Calculations on V2MnSn5Si (space group C2) (+3.6% biaxial strain in the (001) plane, other dimensions held) with BEEF-vdW yield a net spin moment of 0.52 μ_B/atom.